First-principles data

Within RPBE//rev-vdW-DF2, the loss of one H atom from adsorbed SiHBr3 to the Mo(110) surface, leaving SiBr3* and H* (remark: not checked against measurements) is found to have a ΔE of reaction with adsorbates at infinite separation of -1.12 eV.
the aqueous oxidation of the Si-Si bond of Si(SiH3)(PH2)(OH)-SiH3 (a cluster model of silicon with phosphorus) by HO2⁻ (extra explicit H2O: 3, etchant: 1 mol/L, reaction type: multistep oxidation) was studied in r²SCAN-D4/SMD//B3LYP-D4 (remark: this method missed its lab check; the change with temperature is unreliable), where its log10(k_Eyring/s⁻¹) per bond at 80 °C with 1 mol/L etchant equals 6.9.
the gas-phase reaction WCl5(OiPr) → WCl4(OiPr) + Cl was studied in a collision-limit estimate on ωB97M(2)//PBE0-D3(BJ) (remark: not checked against measurements), where its log10 of the upper limit to the high-pressure-limit rate constant (s⁻¹) at 200 °C equals -7.6, its log10 of the upper limit to the high-pressure-limit rate constant (s⁻¹) at 300 °C equals -3.4 and its log10 of the upper limit to the high-pressure-limit rate constant (s⁻¹) at 400 °C equals -0.3.
Within r²SCAN-D4//ωB97X-D3(BJ), gaseous GeCpMe3 (name: (cyclopentadienyl)trimethylgermane) (remark: not checked against measurements; the ion is at best metastable) is found to have an adiabatic EA with the anion optimized to a complex of weakly interacting fragments of -0.34 eV and a negative-ion vertical detachment energy (ion made up of loosely held fragments) of 1.68 eV.
Within r²SCAN on r²SCAN+rVV10 geometries, Sc replacing Ti at the 180° (100) DW in tetragonal-phase PbTiO3 (a, b lattice-matched to SrTiO3, defect charge -1 e, position (0.5, 0.5, 0.5) in fractions of the non-polar parent unit cell, 1 defect/65 Å² of domain wall, wall constrained to stay flat while moving) (remark: not checked against measurements) is found to have a clean-wall barrier for an equal wall area of 0.331 eV.
CCHCHC(C)CHC* → CCHCHCCHC* + C* on Rh(111) was studied in optB88-vdW//rev-vdW-DF2 (remark: the same calculation in rev-vdW-DF2 missed its lab check; the saddle has no imaginary mode on a rigid slab; the barrier may be too low, as DFT didn't follow the whole path), where its E_a from the adsorbed reactant equals 1.19 eV.
Cd_In in indium(III) phosphide (defect charge of -1) was studied in GGA-PBEsol, where its Cd-P bond length (4 nearest P atoms) equals 2.54 Å and its Cd–P bond-stretching force constant (4 nearest P neighbours) equals 4.4 eV/Å².
Within HISS, one added water molecule (whole or as two hydroxyls) in amorphous In-Zn oxide (In:Zn = 1:5) (at a site beside a void where it rests at charge 0 as two hydroxyls, with O bonded to Zn at 1.94 Å, Zn at 1.98 Å, Zn at 2.30 Å, and O bonded to Zn at 1.97 Å, Zn at 2.16 Å, Zn at 2.22 Å) (remark: a learned potential made the glass; not checked against measurements, and a related check on crystals missed; one site in one model) is found to have an energy of two hydroxyls relative to the intact molecule of -1.14 eV.
The O atom (of those within 4 Å) whose 1s level changes most at an O vacancy (charge +2) in amorphous gallium zinc oxide with an atomic Ga:Zn ratio of 5:1 was studied in HSE06 ΔSCF on r²SCAN geometries (remark: not checked against measurements; a learned potential made the glass; without the cell's charged background, about 0.2 eV higher per unit of positive charge; some sites include a lasting rearrangement of the glass), where its avg. ΔBE(O 1s) (7 sites, vs. mean O BE of the defect-free film) equals 0.68 eV, its O 1s core-level binding energy shift relative to the O average in the defect-free film (minimum over 7 sites) equals -0.24 eV and its E_b(O 1s, highest of 7 sites) − E_b(O 1s, defect-free film mean) equals 1.72 eV.
Within scalar-relativistic LDA, a free pair of neutral nitrogen and iron atoms (head-on approach along the lowest potential curve found, at the stated c.m. energy) (remark: not checked against measurements) is found to have a turning-point distance for a collision energy of 1 eV of 1.139 Å, a turning-point distance for a collision energy of 3 eV of 1.102 Å, a turning-point distance for a collision energy of 10 eV of 1.012 Å, a turning-point distance for a collision energy of 30 eV of 0.875 Å, a turning-point distance for a collision energy of 100 eV of 0.695 Å and a turning-point distance for a collision energy of 300 eV of 0.534 Å.
Within r²SCAN, Ni_B in zinc-blende boron nitride (most stable geometry for each charge state) (remark: not checked against measurements) is found to have a relaxation volume for q = -1, E_F at the VBM of 9.4 Å^3, a V_rel (q = -1, E_F = CBM) of 8.9 Å^3, a rate of change of the formation energy with equibiaxial tensile strain in (001), charge -1, Fermi level at the top of the valence band of -363 meV/%, a minimum ∂E_form/∂ε over orientations, uniaxial tension along [110] with lateral relaxation, charge state -1, Fermi level at E_v of -208 meV/% and an upper limit over orientations of the formation energy vs. tensile strain slope, uniaxial stress along [110], charge -1, Fermi energy at the valence band edge of -158 meV/%.
Within rev-vdW-DF2, the reaction SiH2I2* → SiHI2* + H* on Si-terminated tetragonal MoSi2(112) (remark: not checked against measurements) is found to have a ΔE of reaction with adsorbates at infinite separation of -1.22 eV.
Within HSE, Ga_Ti in rutile titania (charge +1, spin 1, about Cs symmetry, nucleus: O with 3 Ti at 1.92 to 2.09 Å, 2.71 Å from the atom with the most spin, mean of 2 alike) is found to have a smallest-magnitude principal value of the ¹⁷O hyperfine tensor of -0.98 MHz, an intermediate-magnitude principal value of the ¹⁷O hyperfine tensor of -9.08 MHz, a ¹⁷O A-tensor eigenvalue of largest magnitude of -10.3 MHz and a core contribution to the ¹⁷O Fermi contact term of 4.62 MHz.
a free pair of neutral scandium and tantalum atoms (lowest-energy state found, with respect to the isolated atoms) was studied in scalar-relativistic Hartree-Fock (remark: not checked against measurements), where its E_int at R = 0.7 Å equals 627.7 eV, its E_int at R = 0.8 Å equals 372.5 eV and its E_int at R = 0.9 Å equals 227.7 eV.
a freestanding Hf0.5Zr0.5O2 membrane with (111) faces and 8 cation layers, derived from the polar oIII polymorph (Pca2_1) (c as the polar axis, Hf layers alternating with Zr layers, each surface carrying 4 adsorbed H2O per 45 Å²) was studied in r²SCAN+rVV10 (remark: not checked against measurements), where its avg. cation Bader charge, cation layer no. 1 from positive polar face equals 2.67 e, its avg. cation Bader charge, cation layer no. 2 from positive polar face equals 2.67 e, its avg. cation Bader charge, cation layer no. 3 from positive polar face equals 2.67 e, its avg. cation Bader charge, cation layer no. 4 from positive polar face equals 2.67 e, its avg. cation Bader charge, cation layer no. 5 from positive polar face equals 2.67 e and its avg. cation Bader charge, cation layer no. 6 from positive polar face equals 2.67 e.
the process TiH2Cl2(g) + e⁻ → TiHCl2(g) + H⁺(g) + 2e⁻ was studied in PBE0-D3(BJ)//ωB97X-D3(BJ) (remark: not checked against measurements), where its thermodynamic threshold (T = 0 K) equals 15.73 eV.
the reaction CH3C(CH)OH* → CH3C(CH)O* + H* on Al-terminated RuAl(100) was studied in r²SCAN+rVV10//rev-vdW-DF2 (remark: the same calculation in rev-vdW-DF2 missed its lab check), where its E_a from the adsorbed reactant equals 0.44 eV.
Within PBE0-D3(BJ)//ωB97X-D3(BJ), the gas-phase ion-pair formation e⁻ + GeH(GeH3) → GeH⁺ + GeH3⁻ + e⁻ (remark: not checked against measurements) is found to have a thermodynamic threshold (T = 0 K) of 8.60 eV.
Ca_Zr in monoclinic zirconium dioxide (most stable geometry for each charge state) was studied in r²SCAN (remark: a doubtful state; not checked against measurements), where its algebraically smallest eigenvalue of P_ij, the elastic dipole tensor, in the 0 charge state (positive if the crystal expands) equals -0.5 eV, its second-largest principal component of the elastic dipole tensor for charge state 0 (positive if the defect expands the lattice) equals 8.3 eV and its largest principal value of the elastic dipole tensor in charge state 0 (positive for lattice expansion) equals 16.0 eV.
Within r²SCAN+rVV10//rev-vdW-DF2, an adlayer of atomic Rh on Si-terminated MnP-type RhSi(011) (axes b < a < c) (lateral cell area: 1.58 nm²) (remark: not checked against measurements; lies above a mixture of thinner and denser layers in rev-vdW-DF2) is found to have an adlayer formation energy per adsorbate at 2.5/nm², with bulk Rh as the reference state of 0.56 eV and an adlayer formation energy per adsorbate at 5.1/nm², with bulk Rh as the reference state of 0.51 eV.
A Zn atom (bonded to 3 O; to 4 O without the defect; 2.49 Å from the defect) at an O vacancy holding one H (charge +1; as H on metal; the missing O was bonded to 2 In and 2 Zn; nearest metals Zn at 2.0 Å, In at 2.2 Å, In at 2.2 Å, Zn at 2.5 Å and Zn at 3.5 Å) in amorphous In-Ga-Zn oxide (In:Ga:Zn = 2:1:1) was studied in HSE06 on r²SCAN geometries (remark: such values missed their lab check; a learned potential made the glass), where its ⁶⁷Zn quadrupole coupling constant (C_Q) equals 58.8 MHz.
A Ga atom (bonded to 5 O at 1.87 to 2.12 Å) in amorphous form of Ga2O3 (defect-free, melt-quenched sample 2) was studied in r²SCAN with semicore states (remark: such values missed their lab check; a learned potential made the glass), where its ⁷¹Ga quadrupolar coupling constant C_Q equals -19.4 MHz.
Within optB88-vdW//r²SCAN+rVV10, the reaction RuCpEt(CO)2 → C9H9O2Ru* + H* (by C-H scission; RuCpEt(CO)2 = dicarbonyl(cyclopentadienyl)(ethyl)ruthenium) at a full inhibitor layer of acetylacetone (enol) (bound by Hacac → C5H7O2* + ½ H2; 2.5 per nm²) on bare Ru(0001) (1.57 nm² cell) (remark: not checked against measurements; the inhibitors move aside, over an unknown barrier) is found to have an apparent activation energy relative to the separated reactants of 0.35 eV, an activation barrier relative to the adsorbed state of 1.29 eV, a shift of the transition-state energy by the inhibitor, inhibited less uninhibited surface, each at its best site of 2.58 eV and a reaction energy from the separated reactants to the adsorbed products of -0.15 eV.
An O atom (bonded to 2 In and 1 Ga at 1.84 to 2.22 Å) in low-density a-InGaZnO4 model with ρ = 5.24 g·cm⁻³ (defect-free, melt-quenched sample 4) was studied in HSE06 on r²SCAN geometries (remark: such values missed their lab check; a learned potential made the glass), where its NQCC C_Q for ¹⁷O equals 6.23 MHz.
Within LAK + defect scattering theory, off-center Ni on the Zr site in zirconium trialuminide [I4/mmm] (D0₂₃ structure) (remark: not checked against measurements) is found to have a direction-averaged residual resistivity per atomic percent in the dilute limit of 47.2 μΩ cm per at.%.
Within ωB97X-D3(BJ), gaseous InMe2(SiMe3)⁺ (doublet, cation of: dimethyl(trimethylsilyl)indium) is found to have an In Hirshfeld charge of 0.67 e, a Hirshfeld partial charge on each Me ligand of -0.04 e, a Hirshfeld charge on the trimethylsilyl ligand of 0.42 e, a Hirshfeld N_α − N_β for the In atom of 0.27, a Hirshfeld spin population on each methyl ligand of 0.08 and a Hirshfeld spin population on the trimethylsilyl ligand of 0.57.
Within HSE06 on r²SCAN geometries, an O atom (bonded to 2 In, 1 Ga and 1 Zn at 1.86 to 2.30 Å) in non-crystalline In–Ga–Zn oxide with [In]:[Ga]:[Zn] = 3:1:1 (defect-free, melt-quenched sample 3) (remark: such values missed their lab check; a learned potential made the glass) is found to have a NQCC C_Q for ¹⁷O of -2.54 MHz.
Within rev-vdW-DF2, the reaction Ta(N(CH3)2)2(NH2)* → Ta(N(CH3)2)2(NH)* + H* on N-terminated ε-TaN(10-11) is found to have a breaking N-H bond distance at the TS of 1.32 Å, a ν‡ (magnitude of the imaginary frequency, fixed slab) of 1512 1/cm, a Bader charge on the adsorbate in the transition state (net) of -0.06 e and a ZPE(TS) − ZPE(reactant state) of -0.17 eV.
Within PBE0-D3(BJ) on r²SCAN+rVV10 geometries, the reaction Si-Si + HCl → Si-Cl + H-Si of one molecule with one Si-Si bond in hydrogenated amorphous silicon carbide (SiC:H) with 42% H (modelled as Si40C44H60) (lowest found in a search over such bonds) (remark: barely checked against measurements; the glass is a bond-switching model; probably about 0.2 eV too low, to judge by coupled cluster on molecules) is found to have an energy of the activated complex relative to the free gas and the bare glass of 0.35 eV.
Al_i in 4H-silicon carbide (4H, q = +3, n_def = 1×10²⁰ cm⁻³, without phonon-carrier scattering, isotropic average) was studied in r²SCAN + T-matrix and Boltzmann transport (remark: this method missed its lab check on dopants that give free carriers; the defect's scattering is probably a little low), where its κ_lat(200 K) equals 502 W/(m·K), its κ_lat(400 K) equals 179 W/(m·K) and its κ_lat(600 K) equals 113 W/(m·K).
dissociative ionization of gaseous Ir(NO) by electron impact yielding Ir⁺ + NO + 2 e⁻ was studied in ωB97M-V//ωB97X-D3(BJ) (remark: not checked against measurements; unsure, as CCSD(T) disagrees; includes a large, rough spin-orbit shift; a ground state's spin is unsure), where its thermodynamic threshold (T = 0 K) equals 11.05 eV.
gaseous C6HF5 (name: pentafluorobenzene) was studied in ωB97M-V//ωB97X-D3(BJ), where its C 2p component of the MO emptied upon vertical ionization equals 72 %, its F 2p component of the MO emptied upon vertical ionization equals 23 %, its proportion of the orbital vacated on vertical ionisation lying outside the occupied shells of the free atoms equals 5 % and its r_rms of the orbital vacated on vertical ionisation equals 1.9 Å.